Simulation summary

AM05 gives a neutral Bi vacancy (5-fold site) in Ba2GeBi5 in I4mm (32-atom cell, from the pure elements) a formation energy E$_{f}$ of 0.8 eV. PBEsol predicts that $\mathrm{Mg_{Ni}}$[0] in CaMgNiGe$_{2}$ in I$\bar{4}$m2 (25 atoms per supercell, pure elements as reference) has a formation energy E$_{f}$ of 0.0 eV. PBEsol predicts that $\mathrm{Va_{Sb}}$[0] (site 5 of 8) in InGa$_{3}$Sb$_{4}$ in R3m (48 atoms per supercell, pure elements as reference) (remark: doubtful) has a formation energy E$_{f}$ of 1.7 eV. r2SCAN+SOC gives a neutral Hf vacancy (8-fold site) in Hf2CoCu3Al2 in P3m1 (32-atom cell, from the pure elements) (remark: doubtful: it includes the strain energy of another functional's geometry) a formation energy E$_{f}$ of 3.7 eV. SevenNet-0 (machine-learned potential) predicts that $\mathrm{Ta_{Sc}}$[0] in Ba$_{3}$Sc$_{2}$TaO$_{9}$ in P$\bar{3}$m1 (30 atoms per supercell, pure elements as reference) has a formation energy E$_{f}$ of -3.4 eV. SG4 gives a neutral Al interstitial in Zn3Al2Sn3N8 in P-4 (32-atom cell, from the pure elements) (remark: doubtful: it includes the strain energy of another functional's geometry) a formation energy E$_{f}$ of 2.9 eV. PBEsol predicts that $\mathrm{Va_{Cd}}$[0] in MgCd$_{6}$ZnSe$_{8}$ in I$\bar{4}$m2 (32 atoms per supercell, pure elements as reference) (remark: doubtful) has a formation energy E$_{f}$ of 3.3 eV. HSE06 predicts that $\mathrm{Va_{Pt}}$[0] (next to 3 Ag and 9 Pt) in Pt$_{4}$Ag in R$\bar{3}$m (supercell of 35 atoms, under silver-rich conditions) (remark: doubtful: it includes the strain energy of another functional's geometry) has a formation energy E$_{f}$ of 1.3 eV. mBEEF predicts that a neutral Mg interstitial in Mg14InSn in P4/mmm (32-atom cell, from the pure elements) (remark: doubtful: it includes the strain energy of another functional's geometry) has a formation energy E$_{f}$ of 1.9 eV. SevenNet-l3i5 (machine-learned potential) predicts that $\mathrm{Va_{N}}$[0] (site 3 of 4) in HfZr$_{6}$N$_{7}$ in C2/m (28 atoms per supercell, pure elements as reference) has a formation energy E$_{f}$ of 3.2 eV. SevenNet-l3i5 (machine-learned potential) gives $\mathrm{Va_{Ba}}$[0] (site 1 of 2) in Ba$_{2}$RhNi in R3m (28 atoms per supercell, pure elements as reference) a formation energy E$_{f}$ of 1.7 eV. HSE06 gives $\mathrm{Va_{B}}$[0] in Zr$_{4}$BN$_{3}$ in Pm$\bar{3}$m (32 atoms per supercell, pure elements as reference) (remark: doubtful: it includes the strain energy of another functional's geometry) a formation energy E$_{f}$ of 0.7 eV. PET-OMat-S (machine-learned potential) gives $\mathrm{N_{i}}$[0] in Ti$_{8}$N$_{4}$O in P$\bar{4}$m2 (26 atoms per supercell, pure elements as reference) a formation energy E$_{f}$ of -3.7 eV. HSE06 predicts that $\mathrm{K_{i}}$[0] in KInW$_{2}$O$_{8}$ in P$\bar{3}$m1 (36 atoms per supercell, pure elements as reference) (remark: doubtful: it includes the strain energy of another functional's geometry) has a formation energy E$_{f}$ of 0.5 eV. PBEsol predicts that a neutral Ge vacancy (5-fold site) in Sr2MgRh4Ge3 in P-4m2 (30-atom cell, from the pure elements) has a formation energy E$_{f}$ of 3.5 eV. r2SCAN+rVV10 predicts that a neutral H interstitial in Nb2Cr in I4/mmm (27-atom cell, Cr-rich) has a formation energy E$_{f}$ of -0.4 eV. HSE06 predicts that $\mathrm{Va_{Ba}}$[0] in BaAlSnH in P3m1 (36 atoms per supercell, pure elements as reference) (remark: doubtful: it includes the strain energy of another functional's geometry) has a formation energy E$_{f}$ of 4.8 eV. HSE06 predicts that a neutral Sr interstitial in SrY2Ag2Al7 in C2/m (36-atom cell, from the pure elements) (remark: doubtful: it includes the strain energy of another functional's geometry) has a formation energy E$_{f}$ of 4.5 eV. HSE06 predicts that $\mathrm{Pd_{Rh}}$[0] in Ca$_{4}$RhPd$_{3}$ in P4/mmm (32 atoms per supercell, pure elements as reference) (remark: doubtful: it includes the strain energy of another functional's geometry) has a formation energy E$_{f}$ of -0.7 eV. PBEsol gives a neutral W-on-Ta antisite in TaW6Al in P4/mmm (32-atom cell, from the pure elements) a formation energy E$_{f}$ of 0.1 eV. r2SCAN+rVV10 predicts that $\mathrm{Va_{Pt}}$[0] (5-fold site) in La$_{2}$Pt$_{3}$NiAl$_{4}$ in P$\bar{4}$m2 (30 atoms per supercell, pure elements as reference) has a formation energy E$_{f}$ of 3.4 eV. r2SCAN gives $\mathrm{Va_{Rh}}$[0] in RhCuAl$_{2}$ in Fm$\bar{3}$m (32 atoms per supercell, pure elements as reference) a formation energy E$_{f}$ of 2.3 eV. AM05 predicts that $\mathrm{Te_{In}}$[0] (site 1 of 2) in NiIn$_{2}$Te$_{4}$ in I$\bar{4}$ (35 atoms per supercell, pure elements as reference) (remark: doubtful: it includes the strain energy of another functional's geometry) has a formation energy E$_{f}$ of 1.2 eV. PBEsol gives $\mathrm{Va_{Te}}$[0] in NiTeS$_{2}$ in R$\bar{3}$m (28 atoms per supercell, pure elements as reference) a formation energy E$_{f}$ of -0.2 eV.